HSE06+D3 run on Lu₃Sb₃TeO₁₂ (P1, #1) finished: average volume per atom = 13.5 Å³ per atom
LDA run on ScNi₂Zn₁₀ (P1̄, #2), Ag_Ni center, substituted fraction x = 1/4 finished: electronic density of states near the Fermi level (within about 0.4 eV) = 0.433 states/eV per atom
HSE06 run on BaAl₂Sn₂(100) surface (P4/nmm, #129), film thickness 10.1 Å finished: theoretical energy band gap = 0.00 eV
r2SCAN run on Au₄CuGa₂ (Pbam, #55) finished: average volume per atom = 16.6 Å³ per atom
MACE-MPA-0 (machine-learned potential) run on chalcopyrite CdGeAs₂, Mg_Ge center, substituted fraction x = 1/8 finished: energy of substitution = -0.28 eV
LDA run on ordered Mg₀.₂₅Zn₀.₇₅O (I4/mmm, #139), neutral V_O center (next to 2 Mg and 4 Zn), 40-site supercell, all Δμ = 0 relative to the elemental phases (remark: doubtful: it includes the strain energy of another functional's geometry) finished: formation energy E_f = 5.23 eV
SCAN run on ordered W₀.₅Mo₀.₅STe (P2₁/m, #11) finished: electronic density of states near the Fermi level (within about 0.4 eV) = 0.287 states/eV per atom
PBEsol run on Ni2AuZn (I4/mmm) finished: average volume per atom = 12.7 Å³ per atom
r2SCAN run on Sr₂Au₄AgSn₃ (P4̄m2, #115), neutral Sr_Sn center (5-fold site), 30-site supercell, all Δμ = 0 relative to the elemental phases finished: formation energy E_f = 0.45 eV
PBEsol run on CaIr₂Ge₂ (I4/mmm, #139), Ru_Ir center, substituted fraction x = 1/10 finished: electronic density of states near the Fermi level (within about 0.4 eV) = 0.323 states/eV per atom
HSE06+D3(BJ) run on MoVS₃Se (Cm, #8) finished: theoretical energy band gap = 0.00 eV
AFQMC run on AsSeBr (P2₁/m, #11) finished: cohesion energy = 2.605 eV atom⁻¹
r²SCAN+SOC run on BeGeN2 (I-42d), (110) surface, 5.9 Å film finished: electron affinity = 3.67 eV
r²SCAN+SOC run on AuCu₂ (P6₃/mmc, #194), neutral V_Cu center (12-fold site), periodic cell with 36 atoms finished: electronic density of states near the Fermi level (within about 0.4 eV) = 0.304 states/eV per atom
PBEsol run on L12 Fe3Ni (Pm-3m), (111) surface, 8.0 Å film finished: mean nearest-neighbour distance = 2.455 Å, film thickness (nucleus to nucleus) = 6.141 Å, shortest interatomic distance = 2.447 Å
PET-OMAD-S (machine-learned potential) run on HfTaPd₆ (P6₃/mmc, #194), neutral V_Ta center, 48-site supercell, all Δμ = 0 relative to the elemental phases finished: formation energy E_f = 2.06 eV
r2SCAN run on Sr₂CuO₃ (Immm, #71), P_Cu center, substituted fraction x = 1/5 finished: energy of substitution = -1.34 eV
HSE06 run on V3C (Pnma), (010) surface, 16.4 Å film finished: electronic density of states near the Fermi level (within about 0.2 eV) = 0.522 states/eV per atom
r²SCAN+rVV10 run on MgPt8 (I4/mmm), Ag substituting for Pt (next to 1 Mg and 11 Pt), 1 in 24 finished: electronic density of states near the Fermi level (within about 0.4 eV) = 0.931 states/eV per atom
LDA run on CaAg₂Ga₂ (P4/nmm, #129), neutral Nᵢ center, 30-site supercell, all Δμ = 0 relative to the elemental phases (remark: doubtful: it includes the strain energy of another functional's geometry) finished: formation energy E_f = -0.05 eV
r2SCAN run on Ta₄MoSe₁₀ (Cm, #8), neutral V_Ta center (site 1 of 4), periodic cell with 45 atoms finished: electronic density of states near the Fermi level (within about 0.4 eV) = 0.507 states/eV per atom
PBEsol run on Hf4GaSnN2 (P-6m2), neutral Hf-on-Ga antisite, 32-atom cell, from the pure elements (remark: doubtful) finished: formation energy E_f = 1.59 eV
r2SCAN run on La5YSb6 (C2/m), neutral Sb interstitial, 36-atom cell finished: displacement d_max of the most displaced host atom = 0.750 Å
r2SCAN run on NbRuSi (P6̄2m, #189) finished: average volume per atom = 14.7 Å³ per atom
HSEsol run on BaNb₂O₆(100) surface (Pbam, #55), film thickness 9.1 Å finished: electron affinity = 3.15 eV
optPBE-vdW run on ordered Mg₂.₅Zn₀.₅Cu₂(101) surface (P4/mmm, #123), film thickness 9.2 Å (remark: doubtful: the differences between the cells may be largely numerical noise or rounding) finished: work function = 3.97 eV
HSE06 run on BaAg₂SiS₂Te₂(100) surface (C2, #5), film thickness 10.7 Å finished: surface formation energy = 0.16 J/m2
HSE06 run on chalcopyrite CdSiAs₂, Ge_As center, substituted fraction x = 1/16 finished: theoretical maximum gap around the Fermi energy = 0.722 eV, theoretical HOMO-LUMO energy gap ΔE_HL = 0.431 eV, total magnetic moment per cell = 1 Bohr magnetons, highest spin magnetic moment among all atomic sites = 0.250 Bohr magnetons; vs measured: CdSiAs2 (chalcopyrite, I-42d): band gap 1.52 eV (300 K, direct, undoped)
WC run on Rh8In (I4/mmm), (110) surface, 11.5 Å film (remark: doubtful: it includes the strain energy of another functional's geometry) finished: surface formation energy = 2.71 J/m2
r2SCAN run on monoclinic Ga₂S₃, Ta_Ga center (site 2 of 2), substituted fraction x = 1/12 finished: energy of substitution = 1.37 eV
PBEsol+SOC run on TaNbO₅ (Cm, #8) finished: directionally averaged hole effective mass (harmonic mean) = 1.218 m_0
SG4 run on Sr₂IrZn₇ (P4̄m2, #115), neutral V_Zn center (site 3 of 5), periodic cell with 30 atoms finished: electronic density of states near the Fermi level (within about 0.4 eV) = 0.504 states/eV per atom